Computed values

formula & system & method & remark & result \\
\hline
monoclinic (P21/c) HfO2 with Ce on 6.25% of the cation sites & clamped to the polar phase's (001) plane at +3% biaxial strain, in its own lowest orientation, one quasi-random Hf30Ce2O64 cell & LDA & not checked against measurements & average clamped static dielectric constant 18.7; εzz(0) at fixed strain, z along the film normal, long and twofold axes perpendicular to z 20.8; tr(ε∞)/3 5.11; smallest principal static relative permittivity, strain-clamped 16.0; middle eigenvalue of the static dielectric tensor at fixed strain 19.2; maximum principal value of the clamped static dielectric tensor (constant strain) 20.8 \\
alpha-gallium(III) nitride & defect pair of a fluorine atom occupying a nitrogen lattice site and a gallium vacancy, net magnetization 2 μB (q = +1), 1 μB (q = 0) & HISS & the spin is unsure; from an extrapolated curve; such barriers missed their lab check, and real ones can be far lower & classical e⁻ capture barrier (CCD curve crossing, q_initial = +1) 1.00 eV; height of the crossing point above the initial-state minimum in the configuration coordinate diagram, hole capture at q = 0 0.29 eV \\